AlAs$_4$B$_3$ (R3m, No. 160), (11$\bar{2}$0) surface plane, t$_{film}$ = 8.7 Å by SG4 => ionization potential 4.8 eV
H$_6$SiSr (R$\bar{3}$m, No. 166) by revM06 => computed band gap 4.7 eV
Ag$_2$Al$_2$Se$_3$Te (C2, No. 5) by r2SCAN => volume 26 Å³ per atom
RhNi3Se8 (P-3m1), neutral Se-on-Ni antisite, 36-atom cell by r2SCAN+rVV10 => density of states within about 0.4 eV of the Fermi level 0.377 states/eV per atom